First-principles data

Calculations on a neutral Ga vacancy (site 3 of 3) in a sheet of GaTe (36-atom cell) with HSE03 (remark: doubtful) yield an electron affinity of 4.9 eV. Calculations on ZrGeSi (space group F222) with LDA yield a mean density of states in a window of roughly ±0.4 eV centred on E_F of 0.327 states/eV per atom. Calculations on rhombohedral ScSbSeTe₂ (space group R3m) with PBE (remark: doubtful: it includes the strain energy of another functional's geometry) yield a formation energy per atom of -0.7 eV/atom. Calculations on the (010) surface of TiIrO4 (space group Cmmm) (6.5 Å film) with LDA yield a work function of 6.5 eV. With optB88-vdW, we obtain for rhombohedral GeSb₂Se₂Te₂ (space group R3m) (remark: doubtful: the gap is so narrow that the bands may be crossed or inverted) a theoretical band gap E_g of 0.1 eV. In the lab, Mo (Im-3m) shows a mean surface energy of 2.6 J/m². Calculations on the (111) surface of Mo (space group Im-3m) (6.3 Å film) with PET-MAD-S 1.6 (machine-learned potential) yield a surface formation energy of 3.3 J/m2. With HSE06, we obtain for a nitrogen-for-oxygen substitution (N_O) (1-fold site) in tetragonal PbTiO₃ (space group P4mm) (16.7% N-doped, under +0.5% (001) epitaxial strain) (remark: doubtful) a theoretical widest band gap in the vicinity of the Fermi level of 1.554 eV, a total spin moment m_s of the cell of 1 μB and a highest spin magnetic moment among all atomic sites of 0.553 μB. Calculations on neutral tin on the germanium site (Sn_Ge) (next to 3 Ge and 1 Sn) in rhombohedral ordered Sn₀.₂₅Ge₀.₇₅ (space group R3m) (supercell of 28 atoms) with PBE+D3(BJ) yield a mean density of states in a window of roughly ±0.4 eV centred on E_F of 0.070 states/eV per atom. Calculations on the ε-TiO (101̄0) surface (d_slab = 7.3 Å) with PBE yield an avg. NN distance r_NN of 2.024 Å, a slab thickness between the outermost nuclei of 5.359 Å and a smallest interatomic separation of 1.995 Å. Calculations on hexagonal TaGe₂ (space group P6₂22) with r2SCAN yield a mean density of states in a window of roughly ±0.2 eV centred on E_F of 0.341 states/eV per atom. Calculations on monoclinic Li₂CoTiO₄ (space group C2/m) with PBE yield a Debye temperature Θ_D from the average sound velocity of 605.6 K. With r2SCAN, we obtain for orthorhombic HfW₃O₈ (space group Pmmm) a mean density of states in a window of roughly ±0.4 eV centred on E_F of 0.441 states/eV per atom. Calculations on hexagonal Mo₃AlC₂ (space group P6₃/mmc) with r2SCAN yield a lattice constant a of 3.049 Å and a c-axis lattice parameter of 18.51 Å. With PBE, we obtain for neutral arsenic on the phosphorus site (As_P) in CuPt-ordered GaP₀.₅As₀.₅ (28-atom cell, chemical potentials of the pure elements) an E_f of 0.1 eV. With PBE, we obtain for a (001) slab of NiAl₂ (approximately 12 Å in thickness, {001}-oriented in the parent tetragonal frame, indium in place of the outermost aluminum) a work function of 4.5 eV. Calculations on CoCdAs (space group P4/nmm) with MACE-MPA-0 (machine-learned potential) yield a Voigt–Reuss–Hill shear modulus of 10.11 GPa, a Hill Young's modulus E_H of 29.27 GPa, an elastic modulus C11 of 144.3 GPa, an elastic modulus C12 of 69.71 GPa, an elastic modulus C13 of 69.89 GPa and an elastic modulus C33 of 136.9 GPa. Calculations on a lead-for-silver substitution (Pb_Ag) in trigonal AgCuAl₃ (space group P3m1) (sublattice concentration 1/6) with r2SCAN (remark: doubtful) yield a substitution energy of 1.4 eV. With rVV10, we obtain for rhombohedral Pb₄SnS₄Se (space group R3m) a theoretical widest band gap in the vicinity of the Fermi level of 0.241 eV and a theoretical highest occupied to lowest unoccupied eigenvalue gap of 0.241 eV. With LDA, we obtain for tetragonal MnFe₂Ni (space group P4/mmm) (remark: doubtful) a lowest Γ-point phonon frequency excluding acoustic modes (imaginary reported as negative) of 171.3 1/cm. Calculations on a lead-for-antimony substitution (Pb_Sb) in cubic Ba₂AgSb (space group Fm3̄m) (sublattice concentration 1/8) with PBE (remark: doubtful: it includes the strain energy of another functional's geometry) yield a substitution energy of 1.1 eV. With PBE, we obtain for Pd substituting for Ge in SiGeO4 (space group Cmmm) (1 in 4) (remark: doubtful) a substitution energy of 4.1 eV. Calculations on the trigonal ordered Mg₀.₅Zn₀.₅O (112̄0) surface (space group P3m1) (d_slab = 9.9 Å) with PBE+D3 (remark: doubtful: it includes the strain energy of another functional's geometry) yield a surface formation energy of 1.6 J/m2. With PET-MAD-S 1.6 (machine-learned potential), we obtain for a neutral Zr vacancy in HfZrC2 (space group R-3m) (28-atom cell, from the pure elements) an E_f of 9.0 eV. With WC, we obtain for a (100) slab of ZrO₂ (about 9 Å thick, with tin in place of the outermost zirconium) an ionization potential (IP) of 5.8 eV.